When Ce2MnN2Cl2 in I4/mmm (+1% uniaxial strain along [001]) is calculated with PBEsol, the lattice parameter along the a axis is 3.727 Å, the unit-cell parameter c is 16.28 Å, the density is 6.377 g/cc, the mean nearest-neighbour (NN) spacing is 2.369 Å, the min. N–1NN distance is 1.863 Å and the longest center-to-vertex distance in the N coordination polyhedron is 1.863 Å. When K3TaNb2O9 in P4mm is calculated with PBE, the lattice parameter along the a axis is 4.006 Å, the unit-cell parameter c is 12.41 Å, the density is 5.234 g/cc and the mean nearest-neighbour (NN) spacing is 2.112 Å.